the gas-phase reaction Pt(CO)3(PMe3) → Pt(CO)3 + PMe3 by PBE0-D3(BJ) → reactant Pt-P distance to the leaving group 2.344 Å, Wiberg-Mayer bond order to the leaving group (total) 0.36, relaxed stretching force constant of the bond being broken 141 N/m, q_Bader(leaving ligand) in the reactant 0.36 e, electronic bond dissociation energy without fragment relaxation 188 kJ mol⁻¹